Calculated properties

MgTb4As4Te (I-4) | DFT-r2SCAN (remark: 4f moments left out) | magnetic moment per atom 0.00 μB/atom
NbO5P (P4/nmm) | DFT-HSE06 | magnetic moment per atom 0.00 μB/atom
Cr3VB8 (Cm) | DFT-r2SCAN | magnetic moment per atom 0.00 μB/atom
N3H12Pb3BiTe4F4 (P3m1) | optB86b-vdW | magnetic moment per atom 0.00 μB/atom
CsSbAs (C2/m) | r²SCAN+rVV10 | magnetic moment per atom 0.00 μB/atom
ThRhPd2 (P4/mmm) | r²SCAN+rVV10 | magnetic moment per atom 0.00 μB/atom
BeSiB2N4 (I-4) | DFT-r2SCAN | magnetic moment per atom 0.00 μB/atom
V3Nb4 (P6/mmm) | DFT-PBEsol | magnetic moment per atom 0.00 μB/atom
LuBO3 (P-62c) | DFT-r2SCAN | magnetic moment per atom 0.00 μB/atom
SnIBr (Pnma) | DFT-r2SCAN | magnetic moment per atom 0.00 μB/atom
Ti3HfBa4O12 (I4mm) | DFT-HSE06 | magnetic moment per atom 0.00 μB/atom
Ga2CaO4 (Pnma) | DFT-PBEsol | magnetic moment per atom 0.00 μB/atom